- P42/nmc Hf0.5Zr0.5O2 containing 12.5 cation% W and compensating cation vacancies on 6.25% of the cation sites, zero pressure, one Zr14Hf12W4O64 SQS: hybrid DFT (HSE06) (remark: not checked against measurements; the tetragonal cell is distorted, and is tetragonal only on average) computed band gap (counting any defect levels) 4.26 eV
- anatase TiO2 with 4 Ga for Ti and 4 Sb for Ti in 8 formula units, lowest arrangement found, stress-free, space group P2/c: DD-PBE0 on r2SCAN+rVV10 geometries (remark: not checked against measurements) computed band gap 4.39 eV
- AlN (wurtzite), O content 6.25% of anion sites, compensating cation vacancies 2.08% of cation sites, (0001)-oriented film, -3% biaxial strain, Al47N45O3 supercell: HSE06 on r2SCAN+rVV10 geometries (remark: this method missed its lab check) computed band gap (counting any defect levels) 5.01 eV
- an antiparallel bilayer of Bi2Se3 on InSe in AbbA BaCbA stacking, sites lettered from the bottom, anions in capitals, strained to a common lattice: HSE06 on r2SCAN+rVV10 geometries (remark: not checked against measurements) computed band gap 1.30 eV
- monoclinic (P21/c) Hf0.5Zr0.5O2 with Sr on 6.25% of the cation sites and compensating vacancies on 3.12% of the O sites, clamped to the polar phase's (001) plane at 0% biaxial strain, in its own lowest orientation, one quasi-random Hf15Zr15Sr2O62 cell: r2SCAN+rVV10 (remark: not checked against measurements) computed band gap (counting any defect levels) 4.26 eV
- Pca2₁ ZrO2 with Lu on 3.12% and Ta on 3.12% of the cation sites, zero pressure, one Zr30LuTaO64 SQS: HSE06 on r2SCAN+rVV10 geometries (remark: not checked against measurements) computed band gap (counting any defect levels) 5.25 eV
- anatase TiO2 with 1 Zr for Ti in 8 formula units, (101) film at -2% biaxial strain, space group Cm: HSE06 on r2SCAN+rVV10 geometries (remark: not checked against measurements) computed band gap 3.77 eV
- monoclinic (P21/c) Hf0.5Zr0.5O2 with Cr on 12.5% of the cation sites and compensating vacancies on 3.12% of the O sites, stress-free, one quasi-random Hf14Zr14Cr4O62 cell: hybrid DFT (HSE06) (remark: not checked against measurements) computed band gap (counting any defect levels) 3.81 eV
- 8-formula-unit BaZrO3 perovskite supercell with 6 Ca substituted for Ba, SG P42mc, 1 SQS cell, unstressed: r2SCAN+rVV10 (remark: not checked against measurements) computed band gap 4.22 eV
- vacancy-compensated Y-doped Pca2₁ ZrO2 (Y on 6.25% of cation sites, vacancies on 1.56% of O sites) with the dopants filling adjacent cation planes normal to b in turn, zero stress, Zr30Y2O63 supercell, homogeneous switching via Pbcm with O atoms crossing the cation planes: HSE06 on r2SCAN+rVV10 geometries computed band gap (at the transition state) 4.56 eV
- wurtzite Al0.67Sc0.33N with Zn on 4.17% of the cation sites and Ti on 4.17% of the cation sites, stress-free, one quasi-random Al28Sc16Ti2Zn2N48 cell: r2SCAN+rVV10 (remark: the same calculation in HSE06 missed its lab check) computed band gap (counting any defect levels) 2.71 eV
- perovskite compound NdAlO3, orthorhombic Pnma crystal, free of mechanical stress: DFT-PBEsol (remark: this method missed its lab check; functionals give different space groups; 4f levels left out) computed band gap 3.81 eV
- antipolar orthorhombic (Pbca) ZrO2 with Ge on 6.25% of the cation sites, clamped to the polar phase's (001) plane at +2% biaxial strain, in its own lowest orientation, one quasi-random Zr30Ge2O64 cell: HSE06 on r2SCAN+rVV10 geometries (remark: not checked against measurements) computed band gap (counting any defect levels) 4.74 eV
- CaTiO3 perovskite (1 Y replacing Ti, 1 H interstitial, 8-f.u. cell), lowest-energy config. found, stress σ = 0, s.g. P1: DFT-PBEsol (remark: not checked against measurements) computed band gap 2.59 eV
- (Be, O)-codoped AlN in the layered hexagonal structure (buckling fixed at zero, 2.08% cation and 2.08% anion substitution, respectively), zero pressure, one Al47BeN47O SQS: DFT-PBEsol (remark: the same calculation in HSE06 missed its lab check) computed band gap (counting any defect levels) 3.32 eV
- wurtzite AlN with Ca on 33.3% of the cation sites and Ta on 16.7% of the cation sites, stress-free, one quasi-random Al24Ca16Ta8N48 cell: hybrid DFT (HSE06) (remark: this method missed its lab check) computed band gap (counting any defect levels) 2.65 eV
- polar o-Hf0.5Zr0.5O2 with 3.12% of the cations replaced by Ca and 1.56% of the O sites left vacant as compensation, (111) film, +1% biaxial strain, Zr16Hf15CaO63 SQS cell, homogeneous polarization switching via Pbcm with O crossing the cation planes: HSE06 on r2SCAN+rVV10 geometries computed band gap (at the transition state) 4.98 eV
- wurtzite ZnO doped with 50% Mg on the cation sites, (0001) layer biaxially strained by +3%, one Zn24Mg24O48 quasirandom cell, no configurational averaging: r2SCAN+rVV10 (remark: the same calculation in HSE06 missed its lab check) computed band gap (counting any defect levels) 2.42 eV
- antipolar Hf0.5Zr0.5O2 (orthorhombic, Pbca, No. 61) with cation-site occupancies of 3.12% Y and 3.12% Gd and a compensating O-site vacancy fraction of 1.56%, zero pressure, one Hf15Zr15YGdO63 SQS: HSE06 on r2SCAN+rVV10 geometries (remark: not checked against measurements; 4f levels left out) computed band gap (counting any defect levels) 5.02 eV
- Gd-doped layered hexagonal AlN (33.3% of cation sites, layers held flat), epitaxially strained to the (0001) plane of the wurtzite phase at +1% biaxial strain, single Al32Gd16N48 SQS: HSE06 on r2SCAN+rVV10 geometries (remark: this method missed its lab check; 4f levels left out) computed band gap (counting any defect levels) 2.51 eV
- P21/c monoclinic phase of ZrO2 with Ca dopants on 3.12% of cation sites and Nb co-dopants on 6.25%, zero pressure, one Zr29Nb2CaO64 SQS: DFT (r2SCAN) (remark: not checked against measurements) computed band gap (counting any defect levels) 3.51 eV
- Y-doped layered hexagonal GaN (33.3% of cation sites, layers held flat), epitaxially strained to the (0001) plane of the wurtzite phase at +3% biaxial strain, single Ga32Y16N48 SQS: r2SCAN+rVV10 (remark: the same calculation in HSE06 missed its lab check) computed band gap (counting any defect levels) 1.61 eV
- 8-formula-unit SrTiO3 perovskite supercell with 4 Ca substituted for Sr, one quasi-random cell, (001) film clamped to the lattice of SrVO3, space group Pm: DFT-PBEsol (remark: not checked against measurements; for one orientation of the dopants) computed band gap 2.18 eV
- wurtzite AlN doped with 8.33% B on the cation sites, (0001) layer biaxially strained by +2%, one Al44B4N48 quasirandom cell, no configurational averaging: HSE06 on r2SCAN+rVV10 geometries (remark: this method missed its lab check) computed band gap (counting any defect levels) 5.30 eV
- cubic zinc-blende GaN with 16.7% of the cations substituted by Be and 16.7% by Sn, zero pressure, one Ga32Be8Sn8N48 SQS: HSE06 on r2SCAN+rVV10 geometries (remark: this method missed its lab check) computed band gap (counting any defect levels) 2.52 eV
- antipolar orthorhombic (Pbca) HfO2 with Ce on 12.5% of the cation sites, with the dopants filling adjacent cation planes in turn, normal to the polar phase's a axis, variable-cell relaxation to zero stress, Hf28Ce4O64 supercell: HSE06 on r2SCAN+rVV10 geometries (remark: not checked against measurements) computed band gap (counting any defect levels) 3.91 eV
- HfO2, tetragonal, S.G. P42/nmc, cation sites 12.5% La and 12.5% Nb, zero pressure, one Hf24La4Nb4O64 SQS: DFT (r2SCAN) (remark: not checked against measurements; the tetragonal cell has distorted in this method) computed band gap (counting any defect levels) 3.50 eV
- Zn-Ti co-doped wurtzite AlN with 16.7% Zn and 16.7% Ti on the cation sites, zero pressure, one Al32Zn8Ti8N48 SQS: r2SCAN+rVV10 (remark: the same calculation in HSE06 missed its lab check) computed band gap (counting any defect levels) 1.57 eV
- polar orthorhombic (Pca21) ZrO2, (111) film at 0% biaxial strain, uniform polarization reversal through the tetragonal structure: HSE06 on r2SCAN+rVV10 geometries computed band gap (at the transition state) 5.82 eV
- brookite TiO2 with 2 Ga for Ti and 1 O vacancy in 16 formula units, lowest arrangement found, stress-free, space group P1: HSE06 on r2SCAN+rVV10 geometries (remark: not checked against measurements; the brookite cell's phonons weren't tested) computed band gap 4.00 eV
- antipolar Pbca phase of Hf0.5Zr0.5O2 with 12.5% cation-site Al and 6.25% anion-site F substitution, zero pressure, one Hf14Zr14Al4O60F4 SQS: DFT-PBEsol (remark: not checked against measurements) computed band gap (counting any defect levels) 3.82 eV
- rock-salt MgO with 2 Ca for Mg in 16 formula units, one quasi-random cell, stress-free, space group Fmmm: DFT (LDA) (remark: not checked against measurements) computed band gap 4.75 eV